Calculated properties

According to r²SCAN ΔSCF on r²SCAN+rVV10 geometries, a C atom (in a molecule with no bond to the surface; bonded to 3 F and C) of intact adsorbed CF3COOH on am-SiO2 with a surface OH concentration of 4.1 per nm² (coverage 0.69 per nm²) (remark: not checked against measurements; one small patch, and a learned potential made the glass; the surface is metastable, as it has a lower form) has a C 1s BE shift (reference: C attached to C and 3 F in CF3COOH vapor) of -0.87 eV, a ΔBE_initial-state(C 1s) vs. C bonded to 3 F and C in CF3COOH(g) of -0.01 eV and a final-state contribution to the C 1s core-level shift relative to C bonded to 3 F and C in gas-phase CF3COOH of -0.86 eV.